Compound & Symmetry & Case & Functional & Depth of the G0W0 conduction band minimum below the vacuum level at the most stable surface [eV] & E_vac − E_VBM (G0W0, lowest-energy surface) [eV] \\
\hline
BaSiO3 & P212121 & (001) surface & G0W0@r2SCAN, with the vacuum from r2SCAN & -0.29 & 7.29 \\